Computed values

At the DD-PBE0 on HSE06 geometries level, F on O's site next to Zr on La's site in hexagonal La2O3 (space group P-3m1) (charge -1, spin 1/2, on the O site with 6 La at a mean 2.73 Å, about C1 symmetry, nucleus: La with 7 O at 2.31 to 2.78 Å, 6.68 Å from the atom with the most spin) (remark: the cell is far too small for this state; the isotropic part lacks core polarization) shows an isotropic HFCC for lanthanum-139 of 19.5 MHz and a ¹³⁹La dipolar hyperfine term A_dip (A∥ = A_iso + 2A_dip) of -0.30 MHz. At the HSE06 on r²SCAN geometries level, an O atom (bonded to 3 Ga; 3.46 Å from the defect) at an O vacancy holding two H (charge +2; as one H on metal and a hydroxyl; the missing O was bonded to 2 Ga and 1 Zn; nearest metals Ga at 1.8 Å, Ga at 2.1 Å, Zn at 2.5 Å, Ga at 2.9 Å and Ga at 3.1 Å) in amorphous Ga-Zn oxide (Ga:Zn = 5:1) (remark: such values missed their lab check; a learned potential made the glass) shows a ¹⁷O QCC (C_Q) of 5.43 MHz. At the PW6B95-D3(BJ)//ωB97X-D3(BJ) level, the gas-phase protolysis Mo(CH2CHCH2)Cp(CO)2 + (CH3)2NNH2 → Mo(CH3N(CH3)NH)Cp(CO)2 + CH3CHCH2 (remark: the same calculation in ωB97M-V missed its lab check on transition metals' reaction enthalpies) shows a ΔH of reaction at 298 K of 0.7 kJ mol⁻¹. According to r²SCAN with HSE06 band edges, a silicon-for-magnesium substitution (SiMg) in ordered Mg₀.₅Zn₀.₅O (space group #26) (ordered phase of the alloy) (remark: a further charge may be stable) has an upper limit of the stable charge-state range of 2 e and a q_min (lowest stable charge state) of 1 e.